Nb2MoB2 in P4/mbm / linear response in r²SCAN / λ 0.24
Y<sub>8</sub>As<sub>3</sub>S<sub>4</sub> in C2/m, #12 / linear response in r²SCAN / λ 0.29
Y<sub>3</sub>As<sub>2</sub>Se in Immm, #71 / linear response in r²SCAN / λ 0.22
Th<sub>3</sub>C<sub>2</sub>O in Immm, #71 / linear response in r²SCAN / λ 0.59